DFT results

Compound  Space group  Method  Spin splitting of the valence band [meV]  Valence-band linear Rashba/Dresselhaus spin-splitting coefficient [eV Å]  Conduction-band spin splitting Δc [meV]  Spin-splitting strength α in the conduction band [eV Å]
LaSe2F  P-1  r2SCAN with spin–orbit coupling  0.00  0.00  0.00  0.00